DFT (r2SCAN) gives the (0001) surface of Pt2Au3 (space group R-3m) an adsorption energy of CO by r2SCAN of -0.479 eV.
DFT (r2SCAN) gives the (111) surface of L12 YPt3 (space group Pm-3m) an adsorption energy of CO by r2SCAN of -2.159 eV.